GaAl4P5 (gallium aluminum phosphide) in Imm2 was studied in r2SCAN (remark: doubtful), where its average electron effective mass equals 0.33 m_0.